Calculated properties

* Sn5STe4 [C2/m]: PET-MAD-S 1.6 (machine-learned potential) polycrystalline shear modulus in the Voigt-Reuss-Hill approximation 20.96 GPa, VRH-averaged elastic modulus E 53.56 GPa, Poisson's ratio (Hill) 0.278, isotropic aggregate V_P 3.339 km/s, polycrystalline shear wave velocity 1.852 km/s, Debye temperature derived from elastic moduli 195.8 K
* rhombohedral Ba2LaBiO6 [R-3]: GGA-PBEsol (remark: doubtful: the cell is unstable against strain in DFT) C11 165.8 GPa, C12 115.2 GPa, C13 77.66 GPa, C33 157.0 GPa, C44 -0.66 GPa
* post-perovskite CaPtO3, shear strain of +2.25% between the [100] and [010] directions: HSE theoretical band gap 3.02 eV
* monoclinic AsSb [C2/m]: GGA-PBEsol ρ_calc 6.467 g cm⁻³, average distance from each atom to its closest neighbor 2.646 Å, unit-cell parameter a 7.440 Å, b-axis length 4.053 Å, c-axis length 7.043 Å, cell angle beta (conventional cell) 108.0 deg; vs measured: AsSb (hexagonal, R-3m): density 6 g/cm³ (298 K)
* Ruddlesden-Popper Ba2ZrO4, shear strain of +1.5% between the [001] and [100] directions: r²SCAN (remark: doubtful) electron band mass 0.56 m_0
* tetragonal Mn5ZnGa4 [P4/mmm], +2.4% biaxial strain parallel to (001), zero out-of-plane strain: GGA-PBEsol net spin moment 1.27 Bohr magnetons per atom
* BaBiS3 [Pm-3m]: HSE12 theoretical band gap 0.00 eV
* orthorhombic Y2WCo2 [Immm]: PBEsol+DMFT highest long-lived on-site d-electron moment in the paramagnetic (PM) phase 0.127 μB, maximum equal-time d-shell moment 1.453 μB, mass enhancement m*/m 1.152
* trigonal Mg3Hg3S2Te4 [P3m1]: sX-LDA theoretical band gap 0.00 eV
* hexagonal MgHfTe2 [P63/mmc]: PET-OMat-S (machine-learned potential) ΔE_f -0.65 eV per atom
* monoclinic Sc3Ni4Zn2 [C2/m]: PET-OMat-S (machine-learned potential) (remark: without LO-TO splitting) highest phonon wavenumber at q = 0 (without LO–TO splitting) 256 1/cm
* alpha-MnMoO4-type CrVO4: PBE0 largest atomic spin magnetic moment 2.825 μB; vs measured: CrVO4 (CrVO4 type, Cmcm): ordered moment 2.1 μB (for Cr, neutron diffraction)